{"compound": "TiSi2", "space_group": "Fddd", "system": "randomly placed Zr atoms on Ti sites, 11.9 per 100 lattice sites, or 36% of the Ti sites, atoms at rest, averaged over directions", "method": "PBEsol + Kubo-Greenwood", "remark": "the extrapolation to zero broadening is over 20% unsure; may be somewhat high, as the method gives the perfect crystal a resistivity too", "residual resistivity ρ0 [micro-ohm cm]": 4.4, "residual resistivity per unit defect concentration [μΩ cm per % of sites]": 0.37}
{"compound": "Cu", "space_group": "Fm-3m", "system": "randomly placed S atoms on Cu sites, 5.8 per 100 lattice sites, atoms at rest, averaged over directions", "method": "r²SCAN + Kubo-Greenwood on PBEsol geometries", "residual resistivity ρ0 [micro-ohm cm]": 52.5, "residual resistivity per unit defect concentration [μΩ cm per % of sites]": 9.1}
{"compound": "Ru₂Al₃", "space_group": "I4/mmm, #139", "system": "Cl randomly substituted for Al, 10% of Al sites, equivalent to 6.0 per 100 total lattice sites, no thermal vibrations, isotropic average", "method": "PBEsol + Kubo-Greenwood", "residual resistivity ρ0 [micro-ohm cm]": 248, "residual resistivity per unit defect concentration [μΩ cm per % of sites]": 41}
{"compound": "Mo3Si", "space_group": "Pm-3n", "system": "randomly placed interstitial O atoms, 6.2 per 100 lattice sites, atoms at rest, averaged over directions", "method": "r²SCAN + Kubo-Greenwood on PBEsol geometries", "remark": "not checked against measurements; the interstitials may not be on their most stable site; another site could change it twofold or more; not fully relaxed", "residual resistivity ρ0 [micro-ohm cm]": 71.4, "residual resistivity per unit defect concentration [μΩ cm per % of sites]": 11}
{"compound": "Al (aluminium)", "space_group": "Fm3̄m, #225", "system": "Sn randomly substituted for Al, c = 25.0/100 per lattice site, no phonons, direction-averaged", "method": "r²SCAN + Kubo-Greenwood on PBEsol geometries", "remark": "the lattice partly rebuilt itself on relaxing; a cell changed shape, which a film might not allow", "residual resistivity ρ0 [micro-ohm cm]": 20.0, "residual resistivity per unit defect concentration [μΩ cm per % of sites]": 0.80}
{"compound": "CuAl", "space_group": "C2/m", "system": "randomly placed F atoms on Cu sites, 6.0 per 100 lattice sites, or 12% of the Cu sites, atoms at rest, averaged over directions", "method": "PBEsol + Kubo-Greenwood", "remark": "many defects may have changed form on relaxing", "residual resistivity ρ0 [micro-ohm cm]": 65.7, "residual resistivity per unit defect concentration [μΩ cm per % of sites]": 11}
{"compound": "NiSi₂ (nickel disilicide)", "space_group": "Fm3̄m, #225", "system": "Cl randomly substituted for Si, 18% of Si sites, equivalent to 12.1 per 100 total lattice sites, no thermal vibrations, isotropic average", "method": "r²SCAN + Kubo-Greenwood on PBEsol geometries", "remark": "the lattice partly rebuilt itself on relaxing; a cell changed shape, which a film might not allow", "residual resistivity ρ0 [micro-ohm cm]": 234, "residual resistivity per unit defect concentration [μΩ cm per % of sites]": 19}
{"compound": "Al₃Sc (scandium trialuminide)", "space_group": "Pm3̄m, #221", "system": "Ir randomly substituted for Al, 16% of Al sites, equivalent to 12.0 per 100 total lattice sites, no thermal vibrations, isotropic average", "method": "PBEsol + Kubo-Greenwood", "residual resistivity ρ0 [micro-ohm cm]": 129, "residual resistivity per unit defect concentration [μΩ cm per % of sites]": 11}
{"compound": "Ru (ruthenium metal)", "space_group": "P6₃/mmc, #194", "system": "Ta randomly substituted for Ru, c = 3.1/100 per lattice site, no phonons, direction-averaged", "method": "PBEsol + Kubo-Greenwood", "residual resistivity ρ0 [micro-ohm cm]": 8.3, "residual resistivity per unit defect concentration [μΩ cm per % of sites]": 2.7}
{"compound": "V₃Si (trivanadium silicide)", "space_group": "Pm3̄n, #223", "system": "vacancies created by randomly removing Si atoms, 6.2 per 100 lattice sites, i.e. 25% of the Si sublattice, ferromagnetic initialization, static lattice, directionally averaged, two-current model", "method": "LDA + Kubo-Greenwood on PBEsol geometries", "remark": "spin mixing could raise it; may be somewhat high, as the method gives the perfect crystal a resistivity too; many defects may have changed form on relaxing", "residual resistivity ρ0 [micro-ohm cm]": 96.5, "residual resistivity per unit defect concentration [μΩ cm per % of sites]": 15}
{"compound": "Ir (iridium)", "space_group": "Fm3̄m, #225", "system": "Nb randomly substituted for Ir, c = 5.8/100 per lattice site, no phonons, direction-averaged", "method": "LDA + Kubo-Greenwood on PBEsol geometries", "remark": "spin-orbit coupling, which is left out, would probably raise it", "residual resistivity ρ0 [micro-ohm cm]": 16.0, "residual resistivity per unit defect concentration [μΩ cm per % of sites]": 2.8}
{"compound": "Ni₃Si as a non-crystalline solid", "system": "rapidly quenched liquid, ferromagnetic starting configuration, no atomic motion, two spin channels as parallel conductors", "method": "LDA + Kubo-Greenwood on PBEsol geometries", "remark": "the same calculation in PBEsol missed its lab check on glasses; spin mixing could raise it; one sample is partly crystalline; a learned potential made the glass", "residual resistivity ρ0 [micro-ohm cm]": 88.1}
{"compound": "CoAl (cobalt monoaluminide)", "space_group": "Pm3̄m, #221", "system": "site-exchange disorder, long-range order 0.51, with 1 for full order and 0 for random, initialized ferromagnetically, frozen ions, averaged over directions, 1/ρ = 1/ρ↑ + 1/ρ↓", "method": "r²SCAN + Kubo-Greenwood on PBEsol geometries", "remark": "not checked against measurements; spin mixing could raise it; functionals differ widely on it; a cell changed shape, which a film might not allow; this functional tends to overestimate metals' moments", "residual resistivity ρ0 [micro-ohm cm]": 94.4}
{"compound": "CoSi₂ (cobalt disilicide)", "space_group": "Fm3̄m, #225", "system": "Pd randomly substituted for Co, 9% of Co sites, equivalent to 2.9 per 100 total lattice sites, no thermal vibrations, isotropic average", "method": "PBEsol + Kubo-Greenwood", "remark": "the extrapolation to zero broadening is over 20% unsure", "residual resistivity ρ0 [micro-ohm cm]": 6.6, "residual resistivity per unit defect concentration [μΩ cm per % of sites]": 2.3}
{"compound": "Mo (molybdenum)", "space_group": "Im3̄m, #229", "system": "I randomly substituted for Mo, c = 3.0/100 per lattice site, no phonons, direction-averaged", "method": "r²SCAN + Kubo-Greenwood on PBEsol geometries", "residual resistivity ρ0 [micro-ohm cm]": 27.9, "residual resistivity per unit defect concentration [μΩ cm per % of sites]": 9.3}
{"compound": "Ta", "space_group": "Im-3m", "system": "randomly placed interstitial F atoms, 3.0 per 100 lattice sites, atoms at rest, averaged over directions", "method": "LDA + Kubo-Greenwood on PBEsol geometries", "remark": "not checked against measurements", "residual resistivity ρ0 [micro-ohm cm]": 17.0, "residual resistivity per unit defect concentration [μΩ cm per % of sites]": 5.7}